First-principles data

formula  system  method  remark  zero-point correction to E<sub>ads</sub> before reaction [eV]
clean Rh(111)  reaction SiH2Cl2 → SiH2Cl* + Cl* (dissociative adsorption), 0.99 nm² supercell  r2SCAN+rVV10  r2SCAN+rVV10's magnetism here may be an artefact  -0.01